Simulation summary

N diffusion along the (10-11)[1-210] symmetric tilt grain boundary in hcp Ti | RPBE (remark: the same calculation in r2SCAN missed its lab check) | ΔE for moving the solute from its most stable bulk Ti site to the segregation site (negative = downhill): -0.05 eV